Simulation summary

α-Al2O3(0001), hydroxylated, 15.3 bridging OH groups/nm², reaction O-H* + Si2Cl6 → O-Si(SiCl3)Cl2* + HCl (first ligand exchange; SiCl3 = trichlorosilyl), surface cell area 1.37 nm²; ωB97M-V//r2SCAN+rVV10 (remark: r2SCAN+rVV10 missed its lab check on barriers; a more strongly bound state lies off this path); activation energy from the adsorbed state 0.77 eV; overall kinetic barrier for reaction and desorption (largest cumulative climb between any state and a later one) 0.77 eV
Si (Fd-3m) doped with 1.85 at.% substitutional Al (9.2×10²⁰ cm⁻³), non-SOC calculation, ordered array of neutral impurities, host at its undoped r2SCAN lattice constants; LAK on r2SCAN geometries (remark: the same calculation in HSE06 missed its lab check); hole Drude effective mass 0.405 m_0; ħω_p 1.77 eV
amorphous InGaZnO4 (cooled at 270 K/ps), O atom (neighbours Zn at 1.87 Å (which has 3 O), Ga at 1.94 Å (5 O), In at 2.18 Å (6 O), Ga at 2.20 Å (5 O); 2.79 Å from the defect) at an O vacancy (charge +2; the missing O was bonded to 1 Ga and 2 Zn; nearest metals Zn at 2.2 Å, Zn at 2.4 Å, Ga at 2.5 Å, Ga at 2.7 Å and Ga at 2.7 Å); HSE06 on r2SCAN geometries (remark: such values missed their lab check; a learned potential made the glass; includes a lasting rearrangement of the glass); NQCC C_Q for ¹⁷O 0.97 MHz; electric-field-gradient (EFG) asymmetry η 0.49
one Mo atom on free-standing monolayer 1H-MoTe2 with two Te vacancies, one in each face and as close as they can be; RPBE on r2SCAN+rVV10 geometries (remark: the same calculation in r2SCAN+rVV10 missed its lab check); E_bind at the most favourable binding site, free-atom reference, positive when bound 4.01 eV; relative energy of the deepest site (zero: adatom on pristine sheet) -3.43 eV
a-SiCN:H (39 at.% H, Si36N22C28H54), reaction Si-C + HF → Si-F + H-C of one molecule with one Si-C bond, scission of one 1.92 Å bond chosen for its low-lying transition state, with 2 N and 2 C around the attacked silicon and 1 H and 3 Si around the leaving carbon, whose other bonds lie 93°, 102° and 146° from it; PBE0-D3(BJ) on r2SCAN+rVV10 geometries (remark: not checked against measurements; the glass is a bond-switching model); insertion energy of the intact molecule from the gas phase to a site beside the bond in the empty glass -0.31 eV
KAu4In6 in P-6m2, #187, crystal structure from r2SCAN; r2SCAN + Boltzmann transport with a constant mean free path (remark: this method missed its lab check); Hall carrier density at 295 K from the absolute value of the average Hall coefficient 1.62 ×10²² cm⁻³; Hall mobility μH at 295 K per nanometer of mean free path 2.17 cm²/Vs
neutral Ni atom interacting with a neutral Hg atom in vacuum, lowest state found, E(AB) − E(A) − E(B); scalar-relativistic ωB97M-V (remark: not checked against measurements); interaction energy ΔE_int at 1.4 Å 31.22 eV; interaction energy ΔE_int at 1.5 Å 20.13 eV; interaction energy ΔE_int at 1.6 Å 12.92 eV; interaction energy ΔE_int at 1.8 Å 5.204 eV; interaction energy ΔE_int at 2 Å 1.712 eV; interaction energy ΔE_int at 2.2 Å 0.295 eV
tetragonal (P42/nmc) Hf0.5Zr0.5O2 with Sr on 3.12% of the cation sites and compensating vacancies on 1.56% of the O sites, clamped to the polar phase's (111) plane at +3% biaxial strain, in its own lowest orientation, one quasi-random Zr16Hf15SrO63 cell; r2SCAN+rVV10 (remark: the tetragonal cell is distorted, and is tetragonal only on average); average Born effective charge of Sr 2.59 e; average Born effective charge of Hf 5.15 e; average Born effective charge of Zr 5.28 e; average Born effective charge of O -2.61 e